First-principles data

r2SCAN+rVV10 gives the 193Ir Mössbauer spectrum of BaLaIr (P-3m1) an iridium isomer shift referenced to metallic iridium of 3.28 mm/s.

r2SCAN gives the 193Ir Mössbauer spectrum of Zr3Ni2IrZn3 (P-62m) an iridium isomer shift referenced to metallic iridium of 0.47 mm/s.

r2SCAN predicts that the 193Ir Mössbauer spectrum of MoFeIr2 (I4/mmm) has an iridium isomer shift referenced to metallic iridium of 0.90 mm/s.

r2SCAN predicts that the 193Ir Mössbauer spectrum of LaIrAl (Pbcm) has an iridium isomer shift referenced to metallic iridium of 1.42 mm/s.